First-principles data

low-density a-InGaZnO4 (ρ = 5.53 g/cm³), In atom (with a share of the trapped electrons; neighbours O at 2.18, 2.23, 2.28 and 2.38 Å; nearest metal Zn at 2.57 Å; 1.72 Å from the defect) at an O vacancy holding one H (charge -1; as H on metal; the missing O was bonded to 3 In and 1 Zn; nearest metals In at 1.7 Å, Zn at 2.0 Å, In at 2.5 Å, In at 2.7 Å and In at 2.8 Å); LAK on r²SCAN geometries (remark: such values missed their lab check, which had only other elements; a learned potential made the glass; it may ionize in a larger cell; metals trap two of the electrons, and in HSE06 such forms are almost never as stable as charge +1); quadrupole coupling C_Q of ¹¹⁵In: -273 MHz; field-gradient asymmetry η: 0.28